compound & space group & system & theory & remark & result \\
\hline
InTiAl2Sb4 & I-4 & - & HSE06 hybrid DFT & - & largest local spin magnetic moment μ_spin 1.000 μB \\
TiIn6 & Fm-3m & on the lattice of ZrIn6 & DFT-LDA & doubtful & largest local spin magnetic moment μ_spin 0.000 μB \\
NaLaVO4 & P4/nmm & -2.25% uniaxial strain along [001] & HSE12 & not the ground state & largest local spin magnetic moment μ_spin 0.773 μB; elastic strain energy 1.831 meV/atom; axial stress under uniaxial loading (tensile positive) -2.089 GPa \\
tetragonal Lu4NbV3Si4 & I-42m, tetragonal & - & BEEF-vdW & doubtful & largest local spin magnetic moment μ_spin 0.197 μB \\